We ran DFT-PBEsol on intermetallic Ta5Nb4 in I4/mmm and found that its volume per atom is 17.6 A^3/atom.